Simulation summary

PtSi2O6 (P21/c) | DFT (r2SCAN) | density: 4.61 g/cm³ | energy above competing phases: 72 meV/atom | cohesive energy: 5.71 eV/atom
AgMo2AsS3 (Pm), (010) surface | r2SCAN+rVV10 | ionization energy: 4.94 eV